Compound, Symmetry, Case, Functional, Remark, Result
HfZr3Al2C2, "P3m1, #156", "neutral missing Al atom (next to 6 Al and 6 Zr), 32-atom cell, chemical potentials of the pure elements", r²SCAN, -, formation enthalpy 2.66 eV
Ta3W2C5, Immm, "(010) surface, 8.8 Å film", r²SCAN, -, mean NN distance 2.142 angstrom; distance between the top and bottom atomic planes of the slab 7.186 angstrom; closest atom–atom distance 2.064 angstrom
RbAgBr3, "I4/m, #87", "neutral missing Rb atom, 30-atom cell, chemical potentials of the pure elements", r²SCAN, -, formation enthalpy 4.88 eV
ordered Ba0.5Ca0.5, "R-3m, #166", "neutral interstitial Kr atom, simulation box of 32 atoms", r²SCAN, -, largest atomic shift in the host crystal 0.678 angstrom
(10-10) Mg3Ir2PtIn3 surface, "P-62m, #189", 13.2 Å thick layer, r²SCAN, -, surface energy σ 1.18 J/m²
WMo2S5Te, "P3m1, #156", "neutral Mo on the W site, 63-atom cell, chemical potentials of the pure elements", LDA, doubtful: it includes the strain energy of another functional's geometry, formation enthalpy -0.21 eV
Y4GaN3, "P63/mmc, #194", "neutral missing Y atom (6-fold site), 48-atom cell, chemical potentials of the pure elements", r²SCAN, -, formation enthalpy 4.72 eV
CaSn2S5, Pmmn, "sheet, 1 layer", r2SCAN+rVV10, -, electron affinity χ 4.81 eV
(110) ZrTi2V2N5 surface, "I4/mmm, #139", 6.4 Å thick layer, r²SCAN, doubtful, spin polarization near the Fermi level -4.19 %
(10-10) Y2PdAs2 surface, "P63mc, #186", 7.4 Å thick layer, r²SCAN, -, mean NN distance 2.684 angstrom; distance between the top and bottom atomic planes of the slab 5.829 angstrom; closest atom–atom distance 2.435 angstrom
(100) CsLiMgS2 surface, "I-4m2, #119", 8.3 Å thick layer, GGA-PBEsol, -, electron affinity χ 2.08 eV
(001) TiGeO4 surface, "P21/c, #14", 4.9 Å thick layer, HSE, -, computed VBM–CBM gap 4.08 eV
YbNi4Au, F-43m, "neutral Yb vacancy, 24-atom cell, from the pure elements", GGA-PBEsol, doubtful, formation enthalpy 4.46 eV
BaSrCa2Sb2O, "Imm2, #44", -, MACE-MPA-0 (machine-learned potential), -, E_form -1.62 eV per atom
orthorhombic SiAs2, -, "atomically thin sheet, layer count 3", rVV10, -, electron affinity χ 4.14 eV
CaMg4Pd2, "P42/mnm, #136", -, r²SCAN, -, D(E) averaged from about 0.4 eV below to about 0.4 eV above EF 0.408 states/eV per atom